Simulation summary

## gaseous Pd(NH2)(hfac)⁺, doublet, cation of: amido(hexafluoroacetylacetonato)palladium
ωB97X-D3(BJ) results
Hirshfeld charge on the Pd atom: 0.84 e
Hirshfeld charge on the amido ligand: 0.22 e
Hirshfeld charge on the hexafluoroacetylacetonato ligand: -0.06 e
Hirshfeld spin population on the Pd atom: 0.16
Hirshfeld spin population on the amido ligand: 0.83
Hirshfeld spin population on the hexafluoroacetylacetonato ligand: 0.01